We ran PET-MAD-S 1.6 (machine-learned potential) on tetragonal Cu1 S4 Sc1 Zn2 (space group I-42m, tetragonal) and found that its softest optical mode frequency at q = 0 (negative if unstable) is 83.54 cm-1. When GaAl (space group Cmmm) is calculated with DFT-LDA, the ΔH_f is 0.1 eV per atom. When trigonal Hg6 S3 Se1 Te2 (space group P31m, trigonal) is calculated with Stillinger-Weber (force field), the polycrystalline shear modulus in the Voigt-Reuss-Hill approximation is 17.70 GPa, the Young's modulus (Voigt–Reuss–Hill average) is 47.90 GPa, the c11 is 77.05 GPa, the c12 is 44.57 GPa, the c13 is 39.96 GPa and the c33 is 86.29 GPa. When tetragonal As2 Ga3 P1 (space group I-4m2, tetragonal) is calculated with PBE0, the theoretical lowest direct bandgap is 2.076 eV.